the study of doping limits (r²SCAN, against HSE06's band edges) run on delafossite CuRhO₂ in R3̄m finished: p-type doping limit relative to the valence band maximum = -0.73 eV, E_CBM − E_pin for n-type doping = 0.45 eV
the study of doping limits (r²SCAN, against HSE06's band edges) run on La2Ti3O9 in I4/mcm finished: p-type doping limit relative to the valence band maximum = 2.14 eV, E_CBM − E_pin for n-type doping = -0.29 eV
the study of doping limits (r²SCAN+rVV10, against HSE06's band edges) run on Li₄CdSi₂Te₃Se₄ in C2 finished: p-type doping limit relative to the valence band maximum = 0.84 eV, E_CBM − E_pin for n-type doping = 1.48 eV, min(n-type doping limit below CBM, p-type doping limit above VBM) = 0.84 eV
the study of doping limits (r²SCAN+rVV10, against HSE06's band edges) run on Mg10Sb2Te7 in C2 finished: p-type doping limit relative to the valence band maximum = 0.87 eV, E_CBM − E_pin for n-type doping = 1.12 eV, min(n-type doping limit below CBM, p-type doping limit above VBM) = 0.87 eV
the study of doping limits (r²SCAN, against HSE06's band edges) run on ZrCuSiAs-type LaZnAsO in P4/nmm finished: p-type doping limit relative to the valence band maximum = -0.82 eV, E_CBM − E_pin for n-type doping = 0.21 eV
the study of doping limits (r²SCAN+rVV10, against HSE06's band edges) run on TaIrSn in F-43m finished: p-type doping limit relative to the valence band maximum = -0.07 eV, E_CBM − E_pin for n-type doping = -0.18 eV
the study of doping limits (r²SCAN, against HSE06's band edges) run on CuAlSi₂TeS₅ in P2 finished: p-type doping limit relative to the valence band maximum = 0.35 eV, E_CBM − E_pin for n-type doping = 1.30 eV, min(n-type doping limit below CBM, p-type doping limit above VBM) = 0.35 eV
the study of doping limits (r²SCAN+rVV10, against HSE06's band edges) run on NaLiNb2Te4 in P-3m1 finished: p-type doping limit relative to the valence band maximum = -1.69 eV, E_CBM − E_pin for n-type doping = 1.12 eV
the study of doping limits (r²SCAN+rVV10, against HSE06's band edges) run on BaMgSbF in P4/nmm finished: p-type doping limit relative to the valence band maximum = 0.01 eV, E_CBM − E_pin for n-type doping = -0.23 eV, higher of the two doping limits, each measured into the gap from its band edge = 0.01 eV
the study of doping limits (r²SCAN, against HSE06's band edges) run on Cs₂Mg₈SbAs₅ in P4/mmm finished: p-type doping limit relative to the valence band maximum = 0.12 eV, E_CBM − E_pin for n-type doping = -0.67 eV
the study of doping limits (r²SCAN, against HSE06's band edges) run on ErCuO₂ in R3̄m finished: p-type doping limit relative to the valence band maximum = -0.07 eV, E_CBM − E_pin for n-type doping = 1.66 eV
the study of doping limits (r²SCAN+rVV10, against HSE06's band edges) run on MgIn₄ON₄ in Pmn2₁ finished: p-type doping limit relative to the valence band maximum = 0.42 eV, E_CBM − E_pin for n-type doping = -2.02 eV
the study of doping limits (r²SCAN+rVV10, against HSE06's band edges) run on CuBS₂ in I4̄2d finished: p-type doping limit relative to the valence band maximum = -0.81 eV, E_CBM − E_pin for n-type doping = 1.46 eV
the study of doping limits (r²SCAN, against HSE06's band edges) run on Rb₁₅In₇Ir₈O₃₀ in C2/m finished: p-type doping limit relative to the valence band maximum = -1.15 eV, E_CBM − E_pin for n-type doping = 2.62 eV
the study of doping limits (r²SCAN, against HSE06's band edges) run on Zn2TeS in R3m finished: p-type doping limit relative to the valence band maximum = -0.87 eV, E_CBM − E_pin for n-type doping = -0.16 eV
the study of doping limits (r²SCAN, against HSE06's band edges) run on LiP₃H₂ in Cc finished: p-type doping limit relative to the valence band maximum = 0.73 eV, E_CBM − E_pin for n-type doping = 0.59 eV, min(n-type doping limit below CBM, p-type doping limit above VBM) = 0.59 eV